Calculations on a single Ir adatom on α-cristobalite SiO2(101) with 2.4 OSiMe3 and 2.4 OH per nm² (non-reacted adsorption configuration) with r²SCAN+rVV10 (remark: this method missed its lab check; may include a change of the surface itself; an atom lies within the surface; rests on an intact structure that is metastable against reacting with the surface) yield a single-atom adsorption strength relative to the gas-phase atom (higher = more strongly bound) of 1.85 eV.
With rev-vdW-DF2, we obtain for a single Rh adatom on hydroxylated α-Al2O3(0001), with 15.3 bridging OH per nm² (unreacted with the surface) (remark: the same calculation in r2SCAN+rVV10 missed its lab check) a single-atom adsorption strength relative to the gas-phase atom (higher = more strongly bound) of 1.37 eV.
With RPBE, we obtain for Pt/Ir(111) (single adatom) (non-reacted adsorption configuration) (remark: the same calculation in r2SCAN+rVV10 missed its lab check) a single-atom adsorption strength relative to the gas-phase atom (higher = more strongly bound) of 4.22 eV.
With RPBE, we obtain for Co/Mo(110) (single adatom) (non-reacted adsorption configuration) (remark: the same calculation in r2SCAN+rVV10 missed its lab check) a single-atom adsorption strength relative to the gas-phase atom (higher = more strongly bound) of 3.95 eV.
With RPBE, we obtain for a single Al adatom on TiN(111), with a full layer of NH in the places of the next N (unreacted with the surface) (remark: the same calculation in r2SCAN+rVV10 missed its lab check; an idealized termination) a single-atom adsorption strength relative to the gas-phase atom (higher = more strongly bound) of 2.83 eV.
With HSE06+D3(BJ)//r²SCAN+rVV10, we obtain for a single Pt adatom on Si(111), with one CH3 on each top Si atom (including reactions with the surface) (remark: the same calculation in r2SCAN+rVV10 missed its lab check; includes a reaction with the surface) a single-atom adsorption strength relative to the gas-phase atom (higher = more strongly bound) of 3.74 eV.
With HSE06+D3(BJ)//r²SCAN+rVV10, we obtain for an isolated In adatom on clean m-HfO2(-111) (non-reacted adsorption configuration) (remark: the same calculation in r2SCAN+rVV10 missed its lab check) a single-atom adsorption strength relative to the gas-phase atom (higher = more strongly bound) of 1.44 eV.